| formula | symmetry | theory | result |
|---|---|---|---|
| KCeTe2 | R-3m | r²SCAN+rVV10 | mean Bader effective charge QB of K 0.80 e; mean Bader effective charge QB of Ce 1.72 e; mean Bader effective charge QB of Te -1.26 e |
| AlNaK2P2 | Ibam, No. 72 | r²SCAN+rVV10 | mean Bader effective charge QB of K 0.75 e; mean Bader effective charge QB of Na 0.79 e; mean Bader effective charge QB of Al 2.09 e; mean Bader effective charge QB of P -2.19 e |
| AlGaTi | Cmcm, No. 63 | DFT (r2SCAN) | mean Bader effective charge QB of Ti 1.06 e; mean Bader effective charge QB of Ga -0.94 e; mean Bader effective charge QB of Al -0.12 e |
| Ni8BP2 | C2/m, No. 12 | DFT (r2SCAN) | mean Bader effective charge QB of Ni 0.12 e; mean Bader effective charge QB of B -0.25 e; mean Bader effective charge QB of P -0.35 e |
| Nb4SrSe8 | C2/m, No. 12 | r²SCAN+rVV10 | mean Bader effective charge QB of Sr 1.54 e; mean Bader effective charge QB of Nb 1.49 e; mean Bader effective charge QB of Se -0.94 e |
| BiIn2Te3 | Immm | r²SCAN+rVV10 | mean Bader effective charge QB of Bi 0.65 e; mean Bader effective charge QB of In 0.62 e; mean Bader effective charge QB of Te -0.63 e |
| Sn2MnI6 | P-31m, No. 162 | r²SCAN+U+rVV10 | mean Bader effective charge QB of Mn 1.22 e; mean Bader effective charge QB of Sn 0.97 e; mean Bader effective charge QB of I -0.52 e |
| GaCu6Si | Pmm2, No. 25 | DFT (r2SCAN) | mean Bader effective charge QB of Cu -0.04 e; mean Bader effective charge QB of Ga 0.24 e; mean Bader effective charge QB of Si 0.03 e |